Simulation summary

formula, case, theory, remark, quadrupole coupling C_Q of ¹¹⁵In [MHz]
low-density amorphous InGaZnO4 (5.24 g/cm³), "In atom (bonded to 6 O; 3.52 Å from the defect) at an O vacancy (charge 0; the missing O was bonded to 1 In, 1 Ga and 1 Zn; nearest metals Ga at 1.4 Å, Zn at 1.8 Å, In at 2.2 Å, Zn at 3.0 Å and In at 3.5 Å)", HSE06 on r2SCAN geometries, "such values missed their lab check, which had only other elements; a learned potential made the glass; the sign means little, as η is near 1", 196